Calculations on a (010) slab of sodium peroxide in Immm (film thickness 12.1 Å) with DFT (r2SCAN) yield an IP of 4.03 eV.
Calculations on a (11-20) slab of InSbTe2 in R3m (film thickness 10.7 Å) with WC yield an IP of 4.09 eV.
Calculations on a (11-20) slab of BeZn2SeTe2 in P3m1 (film thickness 10.2 Å) with HISS yield an IP of 6.18 eV.
With DFT (r2SCAN), we obtain for a (100) slab of RbKMgH4 in I4mm (film thickness 10.1 Å) an IP of 3.67 eV.